Calculated properties

crystal & space group & case & experiment & functional & remark & result \\
\hline
Ge4SSe2Te & Pm, monoclinic & +3.6% uniaxial strain along [100] & - & rev-vdW-DF2 & - & harmonic mean of the directional hole effective masses 0.798 m_0; strain-induced change in total energy 1.757 meV per atom; stress along the uniaxial loading direction (positive for tension) 0.650 GPa \\
PbZrO2Se & P4/mmm & - & - & r²SCAN & - & harmonic mean of the directional hole effective masses 0.184 m_0 \\
titanium(IV) oxide-II & Pbcn, orthorhombic & -1% uniaxial strain along [010] & unstrained TiO2 (anatase, I41/amd): hole mass = 0.8 m_e & GFN1-xTB (tight binding) & - & harmonic mean of the directional hole effective masses 1.027 m_0; strain-induced change in total energy 0.565 meV per atom; stress along the uniaxial loading direction (positive for tension) -1.867 GPa \\
TiSiO4 (titanium orthosilicate) & Cmmm, orthorhombic & -1% biaxial strain in the (001) plane & - & GGA-PBE & - & harmonic mean of the directional hole effective masses 1.723 m_0; strain-induced change in total energy 2.419 meV per atom; half-trace of the in-plane stress tensor (compression negative) -4.276 GPa \\
Sc2GeHfO7 & Cm, monoclinic & - & - & AM05 & - & harmonic mean of the directional hole effective masses 3.145 m_0 \\
Cd5ZnSe6 & R3, rhombohedral & - & - & LDA & - & harmonic mean of the directional hole effective masses 0.109 m_0 \\
hexagonal boron nitride & - & -0.75% biaxial strain in the (0001) plane & - & LDA & doubtful & harmonic mean of the directional hole effective masses 0.884 m_0 \\
LaScAl2O6 & Imm2, orthorhombic & - & - & GGA-PBE & - & harmonic mean of the directional hole effective masses 1.124 m_0 \\
Na4PtPdC4 & P-3m1 & - & - & GGA-PBEsol & doubtful & harmonic mean of the directional hole effective masses 0.627 m_0 \\
YScAlN3 & Imm2 & - & - & r²SCAN & - & harmonic mean of the directional hole effective masses 0.398 m_0 \\
SnPt2S2Te3Se & - & sheet, -2.4% uniaxial strain along a shortest lattice vector & - & r²SCAN & - & harmonic mean of the directional hole effective masses 0.576 m_0; strain-induced change in total energy 5.454 meV per atom; uniaxial stress (tension positive) -1.708 N/m \\
In2BAl2N5 & R3m & - & - & GGA-PBE & - & harmonic mean of the directional hole effective masses 0.509 m_0 \\
NaBiTe2 & Fdd2, orthorhombic & - & - & GGA-PBEsol & - & harmonic mean of the directional hole effective masses 0.662 m_0; relative energy vs. the P4/mmm polymorph -77.32 meV per atom \\
Sn9Si3O16 & C222, orthorhombic & +1.5% biaxial strain in the (001) plane & - & r²SCAN & doubtful & harmonic mean of the directional hole effective masses 2.049 m_0 \\
InAl2GaAs3Sb & P1 & - & - & vdW-DF-cx & - & harmonic mean of the directional hole effective masses 0.120 m_0 \\
GaAlN2 & P3m1, trigonal & +1.5% biaxial strain in the (0001) plane & - & vdW-DF2 & - & harmonic mean of the directional hole effective masses 0.625 m_0 \\